Si₂GeO₆ [C2, no. 5] by WC (remark: doubtful: it includes the strain energy of another functional's geometry) => excess enthalpy over a mechanical mixture of P3221 SiO₂ and P3221 GeO₂ 10.87 meV atom⁻¹